La2Au3Zn6 [P-62m]; r2SCAN; n(Zn 3d) per atom summed over filled states: 10; DOS-weighted average of E − EF over occupied Zn 3d states: -7.52 eV
KNa3F4 [Cmmm]; r2SCAN; V/N: 13.8 Å³ per atom
Mn4NbSc [R3m]; r2SCAN; d ln μ/d ln V of the magnetic moment μ: 1.63; bulk modulus (K): 68.0 GPa
RhSr2Si3 [Fmmm]; r2SCAN; spectral width of the hyperbolic regime: 0.30 eV; average interband dielectric loss factor ε″ over the 800–2500 nm band: 24
Cr4GaS8 [F-43m]; r2SCAN; L* value: 63; a* value: -3; CIELAB yellow-blue coordinate b*: 0.00; CIELAB chroma C*: 3
C6H9N5O4 [P-1]; r²SCAN+rVV10; me*: 5.30 m_e
SrEuO4B [Pnma]; r2SCAN; effective mass of electrons along the crystallographic b axis: 8.0 m_e
In3Co2La9 [P-3m1]; r2SCAN; reflectance at a wavelength of 450 nm: 49 %; reflectance at a wavelength of 550 nm: 54 %; reflectance at a wavelength of 633 nm: 55 %; reflectance at a wavelength of 650 nm: 55 %
Sr4AsPBr2 [P2/m]; r²SCAN+rVV10; effective electron mass at 4° to the [101] direction: 0.45 m_e; electron effective mass perpendicular to that direction: 0.44 m_e
NaYbB4H16 [C2/c]; r2SCAN; spacing between the uppermost valence band and the next one of like spin: 0.00 eV; absolute energy difference between the majority- and minority-spin VBMs: 0.31 eV
BiAm2 [I4/mmm]; r²SCAN+rVV10; Am 6d contribution to N(EF) in states per eV per Am atom: 0.43; Am 5f contribution to N(EF) in states per eV per Am atom: 0.29; Bi 6s contribution to N(EF) in states per eV per Bi atom: 0.009; Bi 6p contribution to N(EF) in states per eV per Bi atom: 0.096
WNb2Ta3 [Imma]; r2SCAN (remark: metallic, and in good metals electrons carry most of the heat); B/G: 3.52; longitudinal sound velocity vL: 4.47 km/s; transverse elastic wave velocity vt: 2.03 km/s; average sound velocity: 2.29 km/s; Debye temperature θD: 262 K; minimum lattice thermal conductivity: 0.70 W/(m K)
ZnIrRhSc [Pmmm]; r2SCAN; reflectance dip wavelength: 680 nm; reflectance at the dip: 49 %
Zn2Ag8Sc [C2/m]; r2SCAN; volume-normalized absorption cross section of a small nanosphere in water (400–700 nm): 15 μm²/μm³; volume-normalized absorption cross section of a small nanosphere in water (700–1350 nm): 3.1 μm²/μm³
BiInSr [P3m1]; r²SCAN+rVV10; In quadrupolar coupling constant CQ (absolute value): 126 MHz; maximum indium nuclear quadrupole resonance (NQR) frequency: 21.0 MHz; EFG tensor eigenvalue Vzz for Bi: -7.03 ×10²¹ V/m²; bismuth electric field gradient (EFG) asymmetry parameter: 0.00; Bi quadrupolar coupling constant CQ (absolute value): 71.8 MHz; maximum bismuth nuclear quadrupole resonance (NQR) frequency: 12.0 MHz
SnZnK2O4 [I-4]; r2SCAN; EFG tensor eigenvalue Vzz for O: 8.68 ×10²¹ V/m²; oxygen electric field gradient (EFG) asymmetry parameter: 0.25; O quadrupolar coupling constant CQ (absolute value): 5.37 MHz; maximum oxygen nuclear quadrupole resonance (NQR) frequency: 1.59 MHz